Computed values

r²SCAN run on wurtzite GaN (P63mc), interstitial F, charge +1 (remark: rough, as an atom is too loosely held to be harmonic; its structure depends on the supercell's size) finished: on-site IFC of F (softest axis) = 1.0 eV/Å², middle eigenvalue of the on-site force-constant matrix of F = 4.3 eV/Å², F self-force constant along the stiffest principal axis = 27.6 eV/Å²